Computed values

trigonal BaRhSO₆ (P312) by N12 (remark: doubtful: the cells may differ in a second way, such as a distortion that only some of them made, so their differences needn't come from the stated change) → calculated energy band gap 0.0 eV
Lu2Rh5B4 (Fmmm) by HSEsol+SOC → calculated energy band gap 0.0 eV
rhombohedral AgTlO₂ (silver thallium oxide) (R-3m), +2.4% biaxial strain in the (11-20) plane by DFT-PBEsol → calculated energy band gap 0.0 eV
cubic Mn-Rh-Co-Al compound MnRhCoAl (F-43m) by PBEsol+SOC → calculated energy band gap 0.0 eV
Sc3Zn4 (I4/mmm) by MS-PBEl → calculated energy band gap 0.0 eV
trigonal InGa₂TeSe₂ (P3m1) by GW (G0W0 from HSE06) → calculated energy band gap 1.2 eV
tetragonal Hf-Cu-Al compound Hf₄CuAl (P4/mmm) by DFT (LDA) → calculated energy band gap 0.0 eV
orthorhombic Fe₃In₂B₂ (iron indium boride) (Cmmm), spins alternating (001) planes by DFT-r2SCAN → calculated energy band gap 0.0 eV